Calculated properties

Calculations on hexagonal AcIrZn [P6₃/mmc, no. 194] with r2SCAN yield a small-sphere absorption in water over the 400–700 nm range of 14 μm²/μm³ and a small-sphere absorption in water over the 700–1350 nm range of 5.5 μm²/μm³. With r2SCAN, we obtain for DyCd3 [Cmcm] a R at λ = 450 nm of 52 %, a R at λ = 550 nm of 60 %, a R at λ = 633 nm of 62 % and a R at λ = 650 nm of 63 %. With r2SCAN, we obtain for La2Au5Al3 [Ibam] a worst-axis resistivity scaling figure of merit ρ0 × λ of 28.7 ×10⁻¹⁶ Ω m². Calculations on monoclinic Eu₂AmTaO₆ [P2₁/c, no. 14] with r2SCAN yield a total magnetic moment per atom of 2.00 μB/atom. Calculations on FrCmCl4 [P-1] with r2SCAN+rVV10 yield a shortest Cm–Cl bond length of 2.69 Å and a minimum francium–chlorine bond distance d_min of 3.42 Å. Calculations on triclinic NpPuO₆ [P-1, no. 2] with r2SCAN+rVV10 shifted to the HSE06 gap yield a RI (long-wavelength limit) of 2.39, a high-frequency dielectric constant of 5.69, a RI at 589 nm of 2.57, a long-wavelength birefringence of 0.274, a refractive-index anisotropy at 589 nm of 0.438 and an optical absorption edge at 1 μm⁻¹ (direct transitions only) of 2.54 eV. With r2SCAN, we obtain for monoclinic Ca₂In₃Ga₂ [C2/m, no. 12] a Ga–Ga nearest-neighbor distance of 2.53 Å, a minimum indium–gallium bond distance d_min of 2.79 Å and a minimum calcium–gallium bond distance d_min of 3.15 Å. Calculations on NH4FeBP2O8(OH) [P21/c] with r2SCAN+U yield an energy above the convex hull of 0.0 meV atom⁻¹ and a theoretical density of 2.60 g/cm^3. In the lab, it shows a density of 2.628 g/cm³ (monoclinic, calculated from X-ray cell). With r2SCAN, we obtain for rhombohedral LaIrCuZn [R3m, no. 160] a small-sphere absorption in water over the 400–700 nm range of 15 μm²/μm³ and a small-sphere absorption in water over the 700–1350 nm range of 5.6 μm²/μm³. Calculations on monoclinic Ca₄PdPt [C2/c, no. 15] with r2SCAN yield a minimum calcium–palladium bond distance d_min of 2.90 Å and a minimum calcium–platinum bond distance d_min of 2.96 Å. Calculations on trigonal Sb₄AsTe₇ [P-3m1, no. 164] with r2SCAN+rVV10 yield a width of the hyperbolic region of 0.00 eV and an avg. Im ε_inter for λ from 800 to 2500 nm of 60. Calculations on cubic Na₆CdI₈ [Fm-3m, no. 225] with r2SCAN+rVV10 yield an energy above the convex hull of 7 meV atom⁻¹, an atomization energy per atom of 2.63 eV/atom, a theoretical density of 4.10 g/cm^3 and a spin-orbit-corrected formation energy per atom of -1.298 eV/atom. Calculations on monoclinic KNaCdO₂ [C2/c, no. 15] with r2SCAN yield a 3p orbital population per K atom (occupied states) of 6.0, a centre of gravity of the occupied K 3p states with respect to the top of the valence band of -13.16 eV, a 4d orbital population per Cd atom (occupied states) of 10, a centre of gravity of the occupied Cd 4d states with respect to the top of the valence band of -6.75 eV, a 2p orbital population per O atom (occupied states) of 5.3 and a centre of gravity of the occupied O 2p states with respect to the top of the valence band of -1.21 eV. Calculations on tetragonal Zr₄RuCu₃ [P4/mmm, no. 123] with r2SCAN yield a 4d orbital population per Zr atom (occupied states) of 3.2, a centre of gravity of the occupied Zr 4d states with respect to the Fermi energy of -2.20 eV, a 4d orbital population per Ru atom (occupied states) of 7.4, a centre of gravity of the occupied Ru 4d states with respect to the Fermi energy of -2.70 eV, a 3d orbital population per Cu atom (occupied states) of 9.6 and a centre of gravity of the occupied Cu 3d states with respect to the Fermi energy of -3.39 eV. With r2SCAN, we obtain for monoclinic Na₂SrCdF₆ [P2₁/c, no. 14] an electron density-of-states effective mass of 0.58 m₀, a conduction-band effective DOS at 300 K of 1.1e+19 cm⁻³, a gap to the next-higher conduction band of 1.58 eV, a hole effective mass of 5.0 m₀, a density of states effective mass of holes of 13 m₀ and an effective density of states in the valence band at 300 K of 1.2e+21 cm⁻³. Calculations on triclinic FeNbF₆ [P-1, no. 2] with r2SCAN+U yield an electron m* at 29° relative to the c axis of 6.3 m₀, an effective mass of electrons at an angle of 44° to the normal of the (100) plane of 8.7 m₀ and an electron effective mass at 39° from the a axis of 26 m₀.